Calculated properties

MnTiVS4 (space group Cm)
functional: GGA-PBEsol
magnetic moment per atom: 0.35 μB per atom

triclinic Co2AlInO8 (space group P-1, #2), antiferromagnetic order between adjacent (010) planes
functional: r²SCAN
magnetic moment per atom: 0.00 μB per atom

orthorhombic ZrCrSb (space group Pnma, #62), ε_[010] = -0.8%, uniaxial
functional: PBEsol+U
magnetic moment per atom: 0.00 μB per atom

trigonal TiReS4 (space group P-3m1, #164), under 3 GPa pressure
functional: rev-vdW-DF2
magnetic moment per atom: 0.07 μB per atom

tetragonal Ti3TaRu3Co (space group P4mm, #99)
functional: TM
magnetic moment per atom: 0.20 μB per atom

orthorhombic TiRuNi3Co3 (space group Amm2, #38)
functional: GGA-PBEsol
magnetic moment per atom: 0.71 μB per atom

orthorhombic VFeAs2 (space group Pmc21, #26), ↑↑↓↓ spin order
functional: TM
magnetic moment per atom: 0.00 μB per atom

tetragonal BaLaFe2O5 (space group P4/mmm, #123), ferromagnetic order
functional: GGA-PBEsol
magnetic moment per atom: 0.79 μB per atom

orthorhombic LaCo2SiN (space group Cmcm, #63), keeping the LaMn2SiN lattice
functional: GGA-PBEsol
magnetic moment per atom: 0.16 μB per atom

tetragonal Co3AgNi4 (space group P4/mmm, #123)
functional: r²SCAN
magnetic moment per atom: 1.05 μB per atom

cubic Y2MnS4 (space group Fd-3m, #227), ε_[001] = +3%, uniaxial
functional: mBEEF
magnetic moment per atom: 0.71 μB per atom

monoclinic RbCr5S8 (space group C2/m, #12), (001)-plane biaxial strain: +0.5%
functional: r²SCAN
magnetic moment per atom: 1.07 μB per atom